Calculated properties

Q: What does r²SCAN give for Ni5RhZr2 (Pbam, #55)?
A: The calculated band gap is 0.00 eV.